First-principles data

According to SG4, CuSnBi (Fddd) has a theoretical band gap Eg of 0.00 eV. According to DFT-PBEsol, ordered Cd0.5Zn2.5Ga2 (R-3m, no. 166) has a theoretical band gap Eg of 0.00 eV. According to vdW-DF2, Al5Co4Ta (P4/mmm, no. 123) (+0.5% biaxial strain parallel to (001)) has a theoretical band gap Eg of 0.00 eV. According to PBEsol+D3(BJ), AlAsSiS (P3m1) (+1% biaxial strain in the (0001) plane) has a theoretical band gap Eg of 0.44 eV. At the HISS level, InPdPt2Mg4 (R-3m, no. 166) shows a theoretical band gap Eg of 0.00 eV. According to DFT (LDA), oxygen (I4/mmm, no. 139) (4 GPa, Fmmm starting configuration) (remark: doubtful: the cell's symmetry or starting geometry may have kept it from a lower structure) has a theoretical band gap Eg of 0.00 eV. At the SCAN+rVV10 level, Co3Cu5 (P4/mmm) shows a theoretical band gap Eg of 0.00 eV. According to DFT-HSE06, Al4Cu2AgIr (P3m1, no. 156) has a theoretical band gap Eg of 0.00 eV. According to DFT-r2SCAN, Pd8Rh (I4/mmm, no. 139) (+2.25% biaxial strain parallel to (001)) has a theoretical band gap Eg of 0.00 eV. At the DFT-HSE06 level, PtLaAsO (P4/nmm, no. 129) shows a theoretical band gap Eg of 0.00 eV. According to vdW-DF2, Sr2Rh4NiP3 (P-4m2) has a theoretical band gap Eg of 0.00 eV. According to TASK, BAlPSb (Pmm2) has a theoretical band gap Eg of 0.00 eV.